Calculated properties

We ran r2SCAN + spin-orbit coupling on electrons as charge carriers in dittmarite-type KMgPO<sub>4</sub>·H<sub>2</sub>O and found that its highest power factor over relaxation time (300 K) is 2.9 ×10¹⁰ W/(m K² s), its highest power factor over relaxation time (600 K) is 8.0 ×10¹⁰ W/(m K² s) and its highest power factor over relaxation time (900 K) is 14 ×10¹⁰ W/(m K² s).

When electrons as charge carriers in triclinic strontium hydrogen selenite [P-1] is calculated with HSE06 + spin-orbit coupling, the highest power factor over relaxation time (300 K) is 11 ×10¹⁰ W/(m K² s), the highest power factor over relaxation time (600 K) is 15 ×10¹⁰ W/(m K² s) and the highest power factor over relaxation time (900 K) is 17 ×10¹⁰ W/(m K² s).

We ran r2SCAN + spin-orbit coupling on electrons as charge carriers in perovskite rubidium calcium hydride and found that its highest power factor over relaxation time (300 K) is 9.1 ×10¹⁰ W/(m K² s), its highest power factor over relaxation time (600 K) is 25 ×10¹⁰ W/(m K² s) and its highest power factor over relaxation time (900 K) is 45 ×10¹⁰ W/(m K² s).

We ran HSE06 + spin-orbit coupling on electrons as charge carriers in hexagonal SrCaAs<sub>2</sub> [P-62m] and found that its highest power factor over relaxation time (300 K) is 45 ×10¹⁰ W/(m K² s), its highest power factor over relaxation time (600 K) is 76 ×10¹⁰ W/(m K² s) and its highest power factor over relaxation time (900 K) is 100 ×10¹⁰ W/(m K² s).

When electrons as charge carriers in tetragonal HoBi<sub>2</sub>O<sub>4</sub>Cl [P4/mmm] is calculated with HSE06, the highest power factor over relaxation time (300 K) is 2.3 ×10¹⁰ W/(m K² s), the highest power factor over relaxation time (600 K) is 6.4 ×10¹⁰ W/(m K² s) and the highest power factor over relaxation time (900 K) is 12 ×10¹⁰ W/(m K² s).

When holes in BaSr2ZrO5 [Immm] is calculated with r2SCAN + spin-orbit coupling, the highest power factor over relaxation time (300 K) is 29 ×10¹⁰ W/(m K² s), the highest power factor over relaxation time (600 K) is 48 ×10¹⁰ W/(m K² s) and the highest power factor over relaxation time (900 K) is 54 ×10¹⁰ W/(m K² s).

We ran r2SCAN + spin-orbit coupling on electrons as charge carriers in tetragonal hafnium zirconate [I4<sub>1</sub>/a] and found that its highest power factor over relaxation time (300 K) is 15 ×10¹⁰ W/(m K² s), its highest power factor over relaxation time (600 K) is 34 ×10¹⁰ W/(m K² s) and its highest power factor over relaxation time (900 K) is 45 ×10¹⁰ W/(m K² s).

We ran HSE06 + spin-orbit coupling on hole transport in trigonal Ba<sub>2</sub>CaS<sub>3</sub> [P-3m1] and found that its highest power factor over relaxation time (300 K) is 10 ×10¹⁰ W/(m K² s), its highest power factor over relaxation time (600 K) is 32 ×10¹⁰ W/(m K² s) and its highest power factor over relaxation time (900 K) is 49 ×10¹⁰ W/(m K² s).